Simulation summary

Calculations on ordered K$_{0.5}$Na$_{0.5}$GaO$_2$ (space group No. 2) with GGA-PBEsol yield a formation energy from the elements of -1.83 eV atom⁻¹.